First-principles data

- Cl8Fe3 (P-3, no. 147): r2SCAN+U+rVV10 D_calc 2.57 g/cm3, signed distance to the hull of all other phases (positive above) 66 meV per atom
- Nb3Sc2Si4 (Pnma, no. 62): r2SCAN meta-GGA D_calc 5.28 g/cm3, signed distance to the hull of all other phases (positive above) -81 meV per atom, cohesive energy 5.98 eV per atom, N(EF) 0.33 per eV per atom
- MgOs (P4/mmm, no. 123): r2SCAN meta-GGA D_calc 11.51 g/cm3, cohesive energy 4.55 eV per atom, N(EF) 0.737 per eV per atom
- CrNaO6Ti2 (Cm, no. 8): r2SCAN+U D_calc 3.44 g/cm3, signed distance to the hull of all other phases (positive above) 53 meV per atom
- corderoite (Hg3S2Cl2) (I213): DFT (PBE) D_calc 6.28 g/cm3, signed distance to the hull of all other phases (positive above) -44 meV per atom, cohesive energy 1.78 eV per atom; vs measured: density 6.845 g/cm³ (corderoite, calculated from X-ray cell)
- AlAs3Ca3 (Pnma, no. 62): r2SCAN meta-GGA D_calc 3.59 g/cm3, signed distance to the hull of all other phases (positive above) -30 meV per atom, cohesive energy 3.90 eV per atom
- BaGeO2 (Cc, no. 9): r2SCAN meta-GGA D_calc 5.33 g/cm3, cohesive energy 5.04 eV per atom
- Bi2Li3Pr (P-3m1, no. 164): DFT (PBE) D_calc 6.66 g/cm3, signed distance to the hull of all other phases (positive above) -25 meV per atom, N(EF) 0.07 per eV per atom
- Ga2LiRu (Fm-3m, no. 225): rev-vdW-DF2 D_calc 7.47 g/cm3, signed distance to the hull of all other phases (positive above) 37 meV per atom, N(EF) 0.41 per eV per atom
- AuRb2Sb (Cmcm, no. 63): DFT (PBE) D_calc 5.16 g/cm3, cohesive energy 2.32 eV per atom
- Pd2SbSc (Fm-3m, no. 225): r2SCAN+rVV10 D_calc 9.01 g/cm3, cohesive energy 4.84 eV per atom, N(EF) 0.322 per eV per atom
- Li5Ga2 (R-3m): DFT (PBE) D_calc 2.62 g/cm3, signed distance to the hull of all other phases (positive above) -2 meV per atom, cohesive energy 2.16 eV per atom, N(EF) 0.33 per eV per atom
- CaGeSi3 (R3m): r2SCAN meta-GGA D_calc 3.02 g/cm3, signed distance to the hull of all other phases (positive above) 28 meV per atom, cohesive energy 4.27 eV per atom, N(EF) 0.06 per eV per atom
- hexagonal barium chloride: r2SCAN meta-GGA D_calc 3.92 g/cm3, signed distance to the hull of all other phases (positive above) 7 meV per atom, cohesive energy 4.49 eV per atom; vs measured: BaCl2 (Pnma): density 3.89 g/cm³ (298 K), cohesive energy 312 kcal/mol
- cesium telluride (Cs2Te) (Pnma, no. 62), spin-paired calculation: DFT (PBE) D_calc 3.98 g/cm3, cohesive energy 2.31 eV per atom; vs measured: Cs2Te (Pnma): density 4.3 g/cm³ (pycnometric)
- ThSiI (P-3m1): r2SCAN+rVV10 D_calc 7.26 g/cm3, signed distance to the hull of all other phases (positive above) -59 meV per atom, cohesive energy 5.29 eV per atom, N(EF) 0.27 per eV per atom